Calculated properties

Q: What does r²SCAN+rVV10 give for the (11-20) surface of trigonal CuScS2 (copper scandium sulfide) (P3m1, trigonal)?
A: The surface energy is 0.91 J/m².

Q: What does DFT-r2SCAN give for the (11-21) surface of hexagonal ThRu3Si2 (thorium ruthenium silicide) (P6/mmm, hexagonal)?
A: The surface energy is 1.87 J/m².

Q: What does DFT-r2SCAN give for the (101) surface of orthorhombic MgCuAs (magnesium copper arsenide) (Pnma, orthorhombic)?
A: The surface energy is 0.80 J/m².

Task: estimate the r²SCAN+rVV10 result for the (10-11) surface of hexagonal Sc3AlN2 (scandium aluminum nitride) (P63/mmc, hexagonal).
Answer: surface energy 1.76 J/m²

Task: estimate the r²SCAN+rVV10 result for the (010) surface of monoclinic KTmBr4 (potassium thulium bromide) (C2/c, monoclinic).
Answer: surface energy 0.16 J/m²

Task: estimate the DFT-r2SCAN result for the (10-10) surface of WC-type RuB.
Answer: surface energy 2.75 J/m²

Task: estimate the DFT-r2SCAN result for the (111) surface of monoclinic Ba3In2P4O16 (P21/c, monoclinic) (remark: perhaps lowered by a distortion).
Answer: surface energy 0.83 J/m²

Task: estimate the r²SCAN+rVV10 result for the (112) surface of orthorhombic intermetallic Sc6Pt5 (Immm, orthorhombic).
Answer: surface energy 1.61 J/m²

Task: estimate the DFT-r2SCAN result for the (11-26) surface of rhombohedral Ti3N2 (titanium nitride) (R-3c, rhombohedral).
Answer: surface energy 2.46 J/m²

Task: estimate the r²SCAN+rVV10 result for the (100) surface of cubic Na3SbTe3 (P213, cubic).
Answer: surface energy 0.32 J/m²

Task: estimate the r²SCAN+rVV10 result for the (110) surface of cubic Ti4Cd2N (titanium cadmium nitride) (Fd-3m, cubic).
Answer: surface energy 1.65 J/m²

Q: What does DFT-r2SCAN give for the (111) surface of orthorhombic SrSmAl3O7 (strontium samarium aluminum oxide) (Cmm2, orthorhombic) (remark: may be polar)?
A: The surface energy is 1.44 J/m².

Q: What does DFT-r2SCAN give for the (20-1) surface of Sc5SiTe5 (C2/m)?
A: The surface energy is 0.51 J/m².

Task: estimate the DFT-r2SCAN result for the (10-1) surface of monoclinic Ca2LaTaO6 (calcium lanthanum tantalum oxide) (Pc, monoclinic).
Answer: surface energy 1.22 J/m²

Q: What does DFT-r2SCAN give for the (110) surface of HoNi4Zn8 (I4/mmm) (no spin)?
A: The surface energy is 1.49 J/m².

Q: What does r²SCAN+rVV10 give for the (21-31) surface of rhombohedral intermetallic Mg2RhCu3 (R-3m, rhombohedral)?
A: The surface energy is 1.73 J/m².

Q: What does DFT-r2SCAN give for the (0001) surface of rhombohedral PtSe2 (platinum selenide) (R-3m, rhombohedral)?
A: The surface energy is 0.04 J/m².

Q: What does DFT-r2SCAN give for the (121) surface of tetragonal Sn16ZnCd7Be8P32 (P-4, tetragonal) (remark: may be polar)?
A: The surface energy is 0.91 J/m².

Task: estimate the DFT-PBEsol result for the (311) surface of murdochite-type MnNi6O8 (remark: may be polar).
Answer: surface energy 1.25 J/m²

Task: estimate the r²SCAN+rVV10 result for the (102) surface of chalcopyrite SnCdAs2.
Answer: surface energy 0.70 J/m²

Q: What does r²SCAN+rVV10 give for the (012) surface of orthorhombic Cs2AgNbSe4 (cesium silver niobium selenide) (Fddd, orthorhombic)?
A: The surface energy is 0.25 J/m².

Q: What does r²SCAN+rVV10 give for the (111) surface of monoclinic La4AgTe3 (lanthanum silver telluride) (P2/c, monoclinic)?
A: The surface energy is 0.82 J/m².

Task: estimate the DFT-r2SCAN result for the (100) surface of orthorhombic Sc5Ga2Te2 (scandium gallium telluride) (Cmce, orthorhombic).
Answer: surface energy 0.44 J/m²

Q: What does DFT-r2SCAN give for the (010) surface of orthorhombic Ba2Sc2O5 (barium scandium oxide) (Pbam, orthorhombic)?
A: The surface energy is 0.78 J/m².

Task: estimate the DFT-r2SCAN result for the (111) surface of TmNiSi2 (Cmcm) (no spin).
Answer: surface energy 1.61 J/m²

Q: What does DFT-r2SCAN give for the (111) surface of cubic Zr3PbC (zirconium lead carbide) (Pm-3m, cubic)?
A: The surface energy is 1.60 J/m².

Task: estimate the DFT-r2SCAN result for the (211) surface of Ca3Ir4Ge4 (I-43m).
Answer: surface energy 1.34 J/m²

Q: What does DFT-PBEsol give for the (112) surface of tetragonal intermetallic Zr2Au3 (P4/nmm, tetragonal)?
A: The surface energy is 1.69 J/m².

Q: What does DFT-r2SCAN give for the (100) surface of orthorhombic Ta2Si (tantalum silicide) (Fddd, orthorhombic)?
A: The surface energy is 2.74 J/m².

Task: estimate the r²SCAN+rVV10 result for the (105) surface of orthorhombic LiSc2O3 (lithium scandium oxide) (Immm, orthorhombic).
Answer: surface energy 1.37 J/m²

Q: What does DFT-r2SCAN give for the (10-1) surface of monoclinic Ca7MgZn8O16 (calcium magnesium zinc oxide) (Cm, monoclinic)?
A: The surface energy is 1.10 J/m².

Task: estimate the DFT-r2SCAN result for the (001) surface of triclinic La17Sn6WO36 (lanthanum tin tungsten oxide) (P1, triclinic).
Answer: surface energy 0.58 J/m²